DFT results

crystal & symmetry & functional & result \\
\hline
AlB2-type Ga2Ba & - & r²SCAN & DOS(EF) 0.61 per eV per atom \\
K10Po4Se & I4/m & r2SCAN+rVV10 & mean Bader charge on potassium atoms 0.77 e; mean Bader charge on polonium atoms -1.52 e; mean Bader charge on selenium atoms -1.57 e \\